compound & system & method & remark & result \\
\hline
a free-standing (-111) film of 5 cation layers cut from monoclinic (P21/c) HfO2 & with 3 H2O taken up on each face per 44 Å² cell & LDA on r2SCAN+rVV10 geometries & not checked against measurements; sensitive to the arrangement of H & magnitude of the difference between its faces' vacuum levels 0.00 eV \\
vacuum-separated ZrO$_2$ (010) slab containing 6 cation planes and constructed from the non-centrosymmetric orthorhombic structure (space group Pca2_1) & c-axis polarization, 4 H$_2$O added to each side of the slab, in-plane cell area 27 Å² & r2SCAN+rVV10 & not checked against measurements; some molecules are loosely bound and turn easily; sensitive to the arrangement of H & magnitude of the difference between its faces' vacuum levels 1.46 eV; change in ionisation energy from the bare film (from the bulk band edge, mean of both faces) -0.64 eV \\
freestanding (101)-oriented tetragonal Hf$_{0.5}$Zr$_{0.5}$O$_2$ (P42/nmc) thin film with a thickness of 3 cation layers & Miller indices referred to a 3.6 × 3.6 × 5.2 Å cell, alternating Hf and Zr planes, 4 H$_2$O adsorbed per 45 Å² cell on each surface & PBEsol on r2SCAN+rVV10 geometries & not checked against measurements; it may have no barrier to the lower form; sensitive to the arrangement of H; only metastable & magnitude of the difference between its faces' vacuum levels 0.02 eV \\
free-standing (100)-oriented anatase TiO$_2$ film (I41/amd, 8 cation layers thick) & 4 adsorbed HCl per face in a 2×1 cell (72 Å²) & LDA on r2SCAN+rVV10 geometries & not checked against measurements; sensitive to the arrangement of H & magnitude of the difference between its faces' vacuum levels 0.01 eV \\
free-standing β-Ga$_2$O$_3$ ($\bar{2}$01) slab (C2/m phase) with 6 cation layers & 12.2 × 3.0 × 5.8 Å cell setting, 2×1 lateral supercell, uptake of 4 H$_2$O per 45 Å² of each surface & r2SCAN on r2SCAN+rVV10 geometries & not checked against measurements; some molecules are loosely bound and turn easily; sensitive to the arrangement of H & magnitude of the difference between its faces' vacuum levels 0.01 eV \\